Computed values

1. Cs3PdAu (Pnma): DFT-PBE cell volume per atom 54 Å^3/atom